According to harmonic transition-state theory on optB88-vdW//rev-vdW-DF2, CH3C(CH2)O(ads) → CH3CO(ads) + CH2(ads) on Mo(110) (remark: the same calculation in rev-vdW-DF2 missed its lab check on barriers) has a log10 of the forward rate constant in s⁻¹ at 200 °C of 6.4, a log10 of the forward rate constant in s⁻¹ at 300 °C of 7.6, a log10 of the forward rate constant in s⁻¹ at 400 °C of 8.4 and a 300 °C reverse rate constant per site at unit coverages, log10(k/s⁻¹) of 3.9.